- AuAsTeO6 (P-31c): r2SCAN D(EF) with spin-orbit interaction 0.11 per eV per atom
- La3RhTe2 (#139): r2SCAN+rVV10 D(EF) with spin-orbit interaction 0.68 per eV per atom
- Y2IrSi (Amm2): r2SCAN D(EF) with spin-orbit interaction 0.58 per eV per atom, spin-orbit-corrected cohesive energy E_coh 5.73 eV atom⁻¹
- Fe6NiPt5 (#71): r2SCAN D(EF) with spin-orbit interaction 0.63 per eV per atom, spin-orbit-corrected cohesive energy E_coh 5.12 eV atom⁻¹
- Bi2CuMnSe5 (#36): r2SCAN+rVV10 D(EF) with spin-orbit interaction 0.35 per eV per atom
- HfPtZn11 (C2/m): r2SCAN D(EF) with spin-orbit interaction 0.27 per eV per atom, spin-orbit-corrected cohesive energy E_coh 2.31 eV atom⁻¹
- ScAgAuZn (F-43m): r2SCAN D(EF) with spin-orbit interaction 0.49 per eV per atom
- In5Ga4Sn2 (#12): r2SCAN D(EF) with spin-orbit interaction 0.40 per eV per atom